{"compound": "amorphous Si3N4 with 4.3 F and 4.3 NH per nm²", "system": "reaction RuO4 → RuO3* + O* (with further changes of bonds, opening one of the surface's Si-N bonds), 1.16 nm² cell", "method": "r2SCAN+rVV10", "remark": "not checked against measurements; its edge-sharing tetrahedra may be unusually reactive; one patch of a glass that a learned potential made; the slab has a lower form", "reaction energy (from the separated reactants to the adsorbed products) [eV]": -1.51}
{"compound": "pristine W(110)", "system": "reaction Mo(C6H6)2 → C12H11Mo* + H* (by C-H scission) at a full inhibitor layer of (dimethylamino)trimethylsilane (bound by SiMe3(NMe2) → SiC5H14N* + ½ H2; 2.0 per nm²), 1.48 nm² cell", "method": "rev-vdW-DF2//r2SCAN+rVV10", "remark": "not checked against measurements; a structure isn't fully relaxed; no path to this product was searched; the inhibitors move aside, over an unknown barrier", "reaction energy (from the separated reactants to the adsorbed products) [eV]": -1.52}
{"compound": "otherwise adsorbate-free Si(001) 2×1 surface with one C atom in the subsurface directly under the adsorption site", "system": "reaction BH2* → BH* + H* (decomposition of an adsorbed fragment; the group's H moves to a surface Si atom that is three or more bonds from its site, and its B atom bonds to a surface Si atom that is two bonds from its site) at the two atoms of one dimer (Si-BH2 and Si-H), 2.36 nm² cell", "method": "RPBE//r2SCAN+rVV10", "remark": "not checked against measurements; the surface rearranged as it relaxed", "reaction energy [eV]": -0.16}
{"compound": "H2_ad → 2 H_ad on Mo(110) with a preadsorbed F layer of 7.1 atoms nm⁻²", "system": "1.12 nm² cell", "method": "RPBE//rev-vdW-DF2", "remark": "not checked against measurements; the layer rearranges into a higher form than its reference, and a lower one may exist", "reaction energy (each species adsorbed separately) [eV]": -0.73}
{"compound": "Rh(CH2CHCH2)(CH2CHCH)* → Rh(CH2CHCH2)* + CH2CHCH* on Al/Rh-terminated RhAl(110)", "method": "r2SCAN+rVV10//rev-vdW-DF2", "remark": "this method puts whole depositions too far uphill", "reaction energy (each species adsorbed separately) [eV]": 1.10}
{"compound": "Al(CH2CHCH2)(CH3)2* → Al(CH3)2* + CH2CHCH2* on Al/Ir-terminated IrAl(110)", "method": "optB88-vdW//rev-vdW-DF2", "remark": "this method puts whole depositions too far uphill", "reaction energy (each species adsorbed separately) [eV]": -0.28}
{"compound": "reaction Ta((CH3)3CNH)(NH3)* → Ta((CH3)3CN)(NH3)* + H* on N-terminated ε-TaN(10-11)", "method": "RPBE//rev-vdW-DF2", "remark": "this method puts whole depositions too far uphill", "reaction energy (each species adsorbed separately) [eV]": -0.75}
{"compound": "pristine Cu(111)", "system": "reaction CoCp2 → CoC5H5* + C5H5* (CoCp2 = bis(cyclopentadienyl)cobalt), 0.88 nm² cell", "method": "rev-vdW-DF2//r2SCAN+rVV10", "remark": "not checked against measurements", "reaction energy (from the separated reactants to the adsorbed products, with the surface annealed) [eV]": -1.06}
{"compound": "bare Ru(0001)", "system": "reaction Ru(EtCp)2 → C14H17Ru* + H* (by C-H scission; Ru(EtCp)2 = bis(ethylcyclopentadienyl)ruthenium) at a full inhibitor layer of pivalic acid (bound by tBuCOOH → C5H9O2* + ½ H2; 3.8 per nm²), 1.57 nm² cell", "method": "r2SCAN+rVV10", "remark": "not checked against measurements; the inhibitors move aside, over an unknown barrier", "reaction energy (from the separated reactants to the adsorbed products) [eV]": -0.14}
{"compound": "CH3C* dissociation into CH3* and C* on the Al-terminated RuAl(100) surface", "method": "rev-vdW-DF2", "remark": "not checked against measurements", "reaction energy (each species adsorbed separately) [eV]": -0.09}
{"compound": "reaction Hf(N(CH3)2)2(NH2)* + H* → Hf(N(CH3)2)(NH2)* + HN(CH3)2* on Hf/N-terminated HfN(100)", "method": "r2SCAN+rVV10//rev-vdW-DF2", "remark": "this method puts whole depositions too far uphill; the program warned about an electronic state", "reaction energy (each species adsorbed separately) [eV]": 0.94}
{"compound": "surface reaction SiIN(CH3)2(ad) → N(CH3)2(ad) + SiI(ad) on Si-terminated MoSi2(10-11) (hexagonal phase)", "method": "optB88-vdW//rev-vdW-DF2", "remark": "not checked against measurements", "reaction energy (each species adsorbed separately) [eV]": -0.04}